Calculated properties

compound & space group & system & theory & remark & bulk resistivity at room temperature [μΩ·cm] \\
\hline
SrMg2Zn2 & #139 & - & DFT-r2SCAN & - & 10.2 \\
ZrRhAuZn & I-4m2 & - & DFT-r2SCAN & doubtful & 39.9 \\
ZrWIr6 & #123 & - & DFT-PBEsol & - & 9.0 \\
VTiRh6 & #123 & - & DFT-PBEsol & - & 9.8 \\
Ba2AuSi & #160 & - & DFT-r2SCAN & - & 54.0 \\
SrAg2SnSi & #107 & same cell size and shape as SrMg2SnSi & DFT-PBEsol & - & 18.8 \\
SrCo2Al9 & #191 & - & DFT-r2SCAN & - & 12.1 \\
W3Mo3SnGe & #146 & - & DFT-PBEsol & - & 17.8 \\
ScTiN & #187 & - & DFT-r2SCAN & - & 32.0 \\
Sc2AsO & #166 & - & DFT-PBEsol & - & 65.7 \\
SrMg3La2 & #123 & - & DFT-r2SCAN & - & 72.7 \\
Mg2ScZrAu2Cu2 & #115 & - & DFT-r2SCAN & - & 30.4 \\
ZrMo4VN6 & #146 & - & DFT-PBEsol & - & 38.4 \\
TaTi2W2Mo & #38 & - & DFT-r2SCAN & - & 23.7 \\
Ni2CuZn4 & I4/mmm & - & DFT-r2SCAN & - & 10.1 \\
Y3Zr & #25 & - & DFT-PBEsol & - & 85.1 \\
YTiAl & #129 & - & DFT-r2SCAN & - & 91.1 \\
RhCu & #99 & same cell size and shape as PtCu & DFT-PBEsol & - & 20.4 \\
HfNbC2 & #187 & - & DFT-PBEsol & - & 18.1 \\
LaPt2Sn2 & #139 & - & DFT-r2SCAN & - & 15.7 \\
Sr2PdGe & #38 & - & DFT-r2SCAN & - & 73.4 \\
MgRh2AgB & #123 & - & DFT-PBEsol & doubtful & 39.7 \\
IrAl7 & Cmmm & - & DFT-PBEsol & - & 15.6 \\
LaCuNiGe2 & I-4m2 & on the lattice of LaCuAuGe2 & DFT-PBEsol & - & 24.9 \\